Relaxed structures from a DFT study of ZrCl4 adsorbed on Ge(111), with one Cl on each top Ge atom

They can include metastable forms and reference structures, such as a clean host or a free molecule. Learned potentials proposed many of the starting structures, and made any amorphous part.

A slab (Cl13Ge54H9Zr), relaxed in r2SCAN+rVV10 with the first 27 atoms held:
77
Lattice="11.9997 0 0 -5.9999 10.3921 0 0 0 32" pbc="T T F"
H 0 0 5
H 4 0 5
H 8 0 5
H -2 3.464 5
H 2 3.464 5
H 6 3.464 5
H -4 6.928 5
H 0 6.928 5
H 4 6.928 5
Ge 0 0 6.541
Ge 4 0 6.541
Ge 8 0 6.541
Ge -2 3.464 6.541
Ge 2 3.464 6.541
Ge 6 3.464 6.541
Ge -4 6.928 6.541
Ge 0 6.928 6.541
Ge 4 6.928 6.541
Ge 0 2.309 7.357
Ge 4 2.309 7.357
Ge 8 2.309 7.357
Ge -2 5.773 7.357
Ge 2 5.773 7.357
Ge 6 5.773 7.357
Ge -4 9.237 7.357
Ge 0 9.237 7.357
Ge 4 9.237 7.357
Ge 0.003 2.308 9.793
Ge 4.004 2.307 9.793
Ge 8.002 2.307 9.793
Ge -1.997 5.771 9.793
Ge 2.002 5.771 9.793
Ge 6.003 5.771 9.793
Ge -3.997 9.236 9.793
Ge 0.003 9.236 9.793
Ge 4.002 9.236 9.793
Ge 2.005 1.152 10.613
Ge 6.004 1.152 10.618
Ge 10.004 1.152 10.613
Ge 0.004 4.616 10.616
Ge 4.004 4.615 10.613
Ge 8.004 4.615 10.613
Ge -1.995 8.08 10.613
Ge 2.004 8.08 10.613
Ge 6.004 8.08 10.611
Ge 2.007 1.152 13.061
Ge 6.005 1.151 13.069
Ge 10.004 1.151 13.061
Ge 0.006 4.615 13.065
Ge 4.006 4.614 13.061
Ge 8.005 4.613 13.061
Ge -1.993 8.08 13.061
Ge 2.004 8.08 13.061
Ge 6.005 8.079 13.058
Ge -1.993 3.459 13.842
Ge 2.007 3.459 13.842
Ge 6.007 3.461 13.843
Ge -3.993 6.923 13.832
Ge 0.007 6.924 13.842
Ge 4.006 6.923 13.833
Ge -5.993 10.388 13.833
Ge -1.994 10.387 13.843
Ge 2.008 10.387 13.843
Cl -1.993 3.455 15.996
Cl 2.015 3.455 15.996
Cl 6.011 3.472 15.997
Cl -3.988 6.92 15.988
Cl 0.011 6.926 15.996
Cl 4.011 6.922 15.989
Cl -5.989 10.385 15.989
Cl -2.002 10.378 15.997
Cl 2.024 10.378 15.998
Cl 6.006 5.872 18.943
Cl -4.075 9.165 18.942
Cl 4.115 9.18 18.95
Zr 6.017 8.071 19.696
Cl 6.023 8.068 22.018

A slab (Cl13Ge54H9Zr), relaxed in r2SCAN+rVV10 with the first 27 atoms held:
77
Lattice="11.9997 0 0 -5.9999 10.3921 0 0 0 32" pbc="T T F"
H 0 0 5
H 4 0 5
H 8 0 5
H -2 3.464 5
H 2 3.464 5
H 6 3.464 5
H -4 6.928 5
H 0 6.928 5
H 4 6.928 5
Ge 0 0 6.541
Ge 4 0 6.541
Ge 8 0 6.541
Ge -2 3.464 6.541
Ge 2 3.464 6.541
Ge 6 3.464 6.541
Ge -4 6.928 6.541
Ge 0 6.928 6.541
Ge 4 6.928 6.541
Ge 0 2.309 7.357
Ge 4 2.309 7.357
Ge 8 2.309 7.357
Ge -2 5.773 7.357
Ge 2 5.773 7.357
Ge 6 5.773 7.357
Ge -4 9.237 7.357
Ge 0 9.237 7.357
Ge 4 9.237 7.357
Ge 0.005 2.308 9.793
Ge 4.001 2.308 9.793
Ge 8.003 2.308 9.793
Ge -1.997 5.771 9.794
Ge 2.003 5.769 9.793
Ge 6.003 5.771 9.794
Ge -3.997 9.235 9.794
Ge 0.002 9.235 9.793
Ge 4.004 9.235 9.793
Ge 2.005 1.151 10.617
Ge 6.003 1.152 10.609
Ge 10.006 1.152 10.609
Ge 0.004 4.616 10.617
Ge 4.005 4.616 10.617
Ge 8.004 4.616 10.615
Ge -1.996 8.079 10.615
Ge 2.004 8.078 10.609
Ge 6.005 8.079 10.615
Ge 2.006 1.149 13.068
Ge 6.001 1.153 13.055
Ge 10.011 1.153 13.055
Ge 0.006 4.614 13.067
Ge 4.006 4.614 13.067
Ge 8.006 4.614 13.064
Ge -1.994 8.078 13.064
Ge 2.006 8.072 13.055
Ge 6.006 8.078 13.064
Ge -1.994 3.458 13.843
Ge 2.007 3.458 13.844
Ge 6.009 3.458 13.843
Ge -3.992 6.922 13.843
Ge 0.008 6.924 13.843
Ge 4.008 6.924 13.843
Ge -5.993 10.385 13.843
Ge -1.991 10.386 13.843
Ge 2.007 10.386 13.807
Cl 6.023 3.44 15.997
Cl 10.001 3.44 15.997
Cl 2.012 3.455 15.999
Cl -3.988 6.92 15.997
Cl 0.02 6.936 15.997
Cl 4.004 6.935 15.996
Cl -1.97 10.381 15.997
Cl 2.011 10.383 15.968
Cl 5.993 10.381 15.997
Cl 8.02 2.179 18.957
Cl 0.111 9.261 18.958
Cl 3.933 9.265 18.952
Zr 2.022 10.364 19.693
Cl 2.026 10.362 22.014

A slab (Cl13Ge54H9Zr), relaxed in r2SCAN+rVV10 with the first 27 atoms held:
77
Lattice="11.9997 0 0 -5.9999 10.3921 0 0 0 32" pbc="T T F"
H 0 0 5
H 4 0 5
H 8 0 5
H -2 3.464 5
H 2 3.464 5
H 6 3.464 5
H -4 6.928 5
H 0 6.928 5
H 4 6.928 5
Ge 0 0 6.541
Ge 4 0 6.541
Ge 8 0 6.541
Ge -2 3.464 6.541
Ge 2 3.464 6.541
Ge 6 3.464 6.541
Ge -4 6.928 6.541
Ge 0 6.928 6.541
Ge 4 6.928 6.541
Ge 0 2.309 7.357
Ge 4 2.309 7.357
Ge 8 2.309 7.357
Ge -2 5.773 7.357
Ge 2 5.773 7.357
Ge 6 5.773 7.357
Ge -4 9.237 7.357
Ge 0 9.237 7.357
Ge 4 9.237 7.357
Ge 0.003 2.307 9.794
Ge 4.003 2.305 9.793
Ge 8.002 2.307 9.794
Ge -1.997 5.771 9.794
Ge 2.002 5.771 9.793
Ge 6.003 5.771 9.793
Ge -3.995 9.236 9.793
Ge 0.001 9.236 9.793
Ge 4.003 9.236 9.793
Ge 2.004 1.151 10.617
Ge 6.004 1.152 10.617
Ge 10.004 1.152 10.615
Ge 0.004 4.615 10.615
Ge 4.004 4.614 10.609
Ge 8.004 4.615 10.615
Ge -1.996 8.079 10.617
Ge 2.003 8.081 10.609
Ge 6.006 8.081 10.609
Ge 2.005 1.15 13.068
Ge 6.005 1.151 13.068
Ge 10.005 1.15 13.064
Ge 0.005 4.615 13.063
Ge 4.005 4.609 13.055
Ge 8.005 4.615 13.064
Ge -1.995 8.079 13.068
Ge 2 8.082 13.055
Ge 6.01 8.082 13.055
Ge -1.993 3.459 13.842
Ge 2.006 3.46 13.842
Ge 6.007 3.46 13.843
Ge -3.994 6.922 13.843
Ge 0.008 6.922 13.842
Ge 4.007 6.923 13.806
Ge -5.994 10.386 13.843
Ge -1.993 10.387 13.846
Ge 2.008 10.386 13.843
Cl -1.989 3.457 15.996
Cl 2.022 3.471 15.996
Cl 5.999 3.47 15.997
Cl 0.029 6.923 15.996
Cl 4.013 6.922 15.968
Cl 7.993 6.925 15.997
Cl -1.988 10.385 16
Cl 2.017 10.366 15.997
Cl 6.006 10.366 15.997
Cl 3.989 4.691 18.939
Cl 2.076 8.001 18.944
Cl 5.897 8.002 18.959
Zr 3.984 6.895 19.683
Cl 3.973 6.886 22.004
